{"compound": "monoclinic Mg3(BO3)(OH)2F", "space_group": "Pm, No. 6", "method": "r2SCAN", "energy above hull [meV/atom]": 0.0, "cohesive energy [eV/atom]": 5.18, "density [g/cm³]": 2.84}